Formula	Space group	Theory	450 nm reflectance [%]	550 nm reflectance [%]	633 nm reflectance [%]	650 nm reflectance [%]
Hf2PdCu	P4/mmm	r2SCAN	45	51	61	62
SrMgAu2	Pnma	r2SCAN	55	62	67	67
Cu9Ga2Al	P4/mmm	r2SCAN	57	56	68	72
TiIr2Ga2	Pmmn	r2SCAN	49	51	54	54
Ni3MoTe4	P-43m	r2SCAN	39	49	48	47
BaMgAu2Ga2	P-3m1	r2SCAN	47	49	54	56
BaAsF	C2/m	r²SCAN+rVV10	38	36	33	34
Pd5Au6Zn	Cmmm	r2SCAN	52	56	61	62
Ta2MoSi6	C222	r2SCAN	53	50	51	51
Mg13Ag3	P-6m2	r2SCAN	87	86	83	83
MgTiIn2	P4/mmm	r2SCAN	62	61	57	57
Mg4InGa5	P4/mmm	r2SCAN	86	83	85	86